DFT results

## IrRhPt6 (P-6m2), -3.6% biaxial strain in the (0001) plane
SevenNet-0 (machine-learned potential) results
E(ε) − E(0): 52.18 meV/atom
average of the two in-plane principal stresses (tension taken as positive): -17.45 GPa

## Cs2NaFeF6 (Fm-3m, no. 225)
DFT-PBE results
maximum site-projected spin moment: 4.530 μ_B

## WMo3Se4Te4 (Imm2, no. 44), biaxially strained by +2.25% in the (010) plane
rVV10 results
m_e*: 0.66 mₑ

## Nb2WVS8 (P3m1, no. 156)
DFT (LDA) results
net magnetic moment μ: 0.0 μB per atom

## Mo3Cr3Ga2 (R32, no. 155), at the lattice parameters of Mo3Cr3Si2
DFT-PBEsol results
nearest-neighbor distance averaged over all atoms: 2.400 Å
average of the 12 shortest interatomic distances from the Ga site: 2.619 Å

## Mg4CePtAg2 (R-3m, no. 166)
DFT-PBEsol results
volume: 20 Å3/atom

## La2FeIn6Sn2 (P4/mmm, no. 123)
DFT-PBE results
maximum site-projected spin moment: 2.180 μ_B

## MnFeCoPd (Amm2, no. 38)
DFT-PBE results
volume: 13 Å3/atom

## WN (P63mc, no. 186), +1.5% [0001]/[1-100] shear strain
DFT-r2SCAN results
nearest-neighbor distance averaged over all atoms: 1.998 Å
shortest N–neighbor distance in the first coordination shell: 1.998 Å
distance from N to its farthest first-shell neighbor: 2.083 Å

## ScGaMgO4 (R3m)
WC results
calculated VBM–CBM gap: 3.2 eV

## Sn3Pb3Si2 (Pmm2, no. 25), under an applied pressure of 1 GPa
DFT-PBEsol results
volume: 32 Å3/atom

## rocksalt InAs
PBE+rVV10L results
compression modulus: 66 GPa
expt.: bulk modulus 40.6 GPa (6-coordinate, high-pressure phase)

## SiSn (F-43m)
optB88-vdW results
volume: 29 Å3/atom

## Sc2AlN3 (C2/m, no. 12), ε_[100] = -1.5%, uniaxial
DFT-PBEsol results
a-axis lattice constant: 15.71 Å
unit-cell parameter b: 3.079 Å
unit-cell parameter c: 5.367 Å
theoretical density: 4.294 g/cm³
nearest-neighbor distance averaged over all atoms: 2.123 Å
shortest N–neighbor distance in the first coordination shell: 2.076 Å

## RuCoNiAl (F-43m, no. 216)
DFT-PBEsol results
a-axis lattice constant: 5.745 Å
theoretical density: 8.608 g/cm³
nearest-neighbor distance averaged over all atoms: 2.487 Å

## CrTiCN (Cm, no. 8), (001) in-plane biaxial strain of +3.6%, no out-of-plane cell relaxation
SCAN results
density of electronic states g(E) within roughly 0.4 eV on either side of the Fermi level: 0.118 states/eV per atom
maximum site-projected spin moment: 2.436 μ_B